α-cristobalite SiO2(101) with 4.9 single silanols per nm², band of the rock of CH3 bonded to Si (mixed with the antisymmetric Si-C stretch of CH3 bonded to Si; the 3rd highest in wavenumber of 3 such; 2 modes per cell) at the reacting site before the step O-SiMe3* + Sn(NMe2)4 → O-Sn(NMe2)3* + SiMe3(NMe2) (earlier: SiMe3(NMe2) binds at O-H and loses NMe2 as HNMe2), 1.6 nm² cell / rev-vdW-DF2 (remark: such values missed their lab check in r2SCAN+rVV10) / harmonic freq. (intensity-weighted avg.) 670 cm-1
reaction Rh(MeCp)(chd)* → Rh(cyclo[C(CH2)CHCHCHCH])(chd)* + H* on Rh(211) precovered with 7.9 O per nm², 1.78 nm² cell, chd: 1,3-cyclohexadiene / optB88-vdW//rev-vdW-DF2 (remark: the same calculation in rev-vdW-DF2 missed its lab check on clean surfaces' barriers; the layer rearranges into a higher form than its reference, and a lower one may exist) / transition-state energy referenced to the vapour-phase reactant -0.72 eV
Si0.5Ge0.5(100), with OH on each dimer's Si and H on its Ge, on alternate sides of the row, band of the Ge-H stretch of GeH bonded to three Si (one mode per cell) at the reacting site before the step O-H* + SiMe3(NMe2) → O-SiMe3* + HNMe2, 1.2 nm² cell / r2SCAN+rVV10 (remark: one random arrangement of the alloy) / ⟨d⟩ of the stretching bonds 1.544 angstrom / Cartesian interatomic force constant along the bond 14.6 eV/Å²
amorphous SnO2, one Kr atom, at one cell's bottleneck, centred 1.55 Å from the nearest atom of the undisturbed glass, closest contact Kr to O 2.51 Å, at the transition state / r2SCAN+rVV10 (remark: a learned potential made the glass; bonds of the glass change; what the saddle joins is unconfirmed; one of the path's saddles is unconfirmed, so the barrier may be too low; a lower path may be missing; the top is approximate, as no saddle converged) / largest harmonic wavenumber of the guest species with the host immobilized 230 cm-1 / harmonic vibrational frequency of the guest's 2nd highest mode with the glass atoms frozen 180 cm-1